First-principles data

At the r²SCAN level, a (110) slab of tetragonal CaZrIr2 (P4/mmm, #123) (4.5 Å film) shows a near-Fermi-level density of states (DOS, window half-width ≈ 0.2 eV) of 0.532 states/eV per atom.
At the r²SCAN level, a (010) slab of monoclinic LaPdAuSn2 (P2_1/m, #11) (4.6 Å film) shows a near-Fermi-level density of states (DOS, window half-width ≈ 0.2 eV) of 0.751 states/eV per atom.
According to LDA, a thin (001)-oriented layer of Au2Cu (about 11 Å thick) (remark: doubtful) has a near-Fermi-level density of states (DOS, window half-width ≈ 0.2 eV) of 0.264 states/eV per atom.
According to r²SCAN, a (10-10) slab of hexagonal Sc3IrGa5 (P-62m, #189) (17.1 Å film) has a near-Fermi-level density of states (DOS, window half-width ≈ 0.2 eV) of 0.489 states/eV per atom.